Computed values

Mg on In's site in C3H3InO6 (P63) was studied in HSE06 (remark: further charges may be stable), where its acceptor level (0/−1) above Ev equals 0.92 eV and its acceptor level (0/−1) below Ec equals 5.88 eV.
Within HSE06, Va(V) in BaV8O21 (P-1, triclinic) (site 2i at 0.46 0.18 0.08) is found to have a transition level (+1/−1) above Ev of 0.84 eV and a transition level (+1/−1) below Ec of 1.58 eV.
Within r2SCAN, a neutral Ni vacancy in LaNi2B2C (I4/mmm) (Ni-rich) is found to have an energy of formation with atoms fixed at their unrelaxed positions of 1.82 eV and a ΔM_net of 0.0 μB.
BaZn (R-3m, rhombohedral) was studied in r²SCAN+rVV10, where its enthalpy of formation equals -0.18 eV/atom.
Ca2Ir2Si(11-1) (C2/c, monoclinic) (terminated by Ca over Si) was studied in r2SCAN, where its mean of the two principal surface stresses (tension positive) equals 0.9 N/m.
Va(As) in Ba3As14 (P21/c, monoclinic) (site 4e at 0.34 0.72 0.72, in the growth that favours it most) was studied in r²SCAN+rVV10 with HSE06 band edges (remark: further charges may be stable), where its defect formation energy E^f for a mid-gap Fermi level equals 1.30 eV.
Within r2SCAN, LaGaTiO5(100) (C2/c, monoclinic) (terminated by O over O and LaGaTiO) is found to have a surface energy γ of 0.69 J/m².
A (110) slab of K2PdCl4 (potassium chloropalladite) (P4/mmm, tetragonal) (terminated by half a layer of K over Cl) was studied in r²SCAN+rVV10, where its mean of the two principal surface stresses (tension positive) equals -0.1 N/m.
Within r2SCAN, CuPt-ordered GaAlAs2 is found to have an energy above the convex hull of 3 meV atom⁻¹, an E_coh of 3.58 eV/atom and a ρ_calc of 4.48 g/cm^3.
Ca3Ga4Ge2(001) (C2/m, monoclinic) (terminated by Ga over Ca) was studied in r2SCAN, where its vacuum work function equals 3.77 eV.
Within r²SCAN with HSE06 band edges, Va(Sb) in Ba2LaSbO6 (R-3, rhombohedral) (in the growth that favours it most) (remark: further charges may be stable) is found to have a defect formation energy E^f for a mid-gap Fermi level of 3.90 eV.
Within r2SCAN, Al4SnO7(210) (Pmn21, orthorhombic) (terminated by AlO3 over Al, from the bulk band edges) is found to have a valence band maximum below the vacuum level of 7.10 eV.
Within r2SCAN, Cu2CdGeSe3S(001) (Cm, monoclinic) (terminated by half a layer of Cu over SeS, from the bulk band edges) is found to have an electron affinity of 4.66 eV.
C4H2N5NaO (P21/c, monoclinic) was studied in r²SCAN+rVV10, where its energy above the convex hull equals 321 meV atom⁻¹, its E_coh equals 5.01 eV/atom and its ρ_calc equals 1.53 g/cm^3.
La4As3(100) (I-43d, cubic) (terminated by half a layer of As over 2 La) was studied in r²SCAN+rVV10, where its surface energy γ equals 1.22 J/m².
Within HSE06, Va(Si) in MgSiAsP (Cc, monoclinic) (remark: further charges may be stable) is found to have a transition level (+2/0) above Ev of 0.71 eV, a transition level (+2/0) below Ec of 1.16 eV, a transition level (0/−2) above Ev of 1.79 eV and a transition level (0/−2) below Ec of 0.08 eV.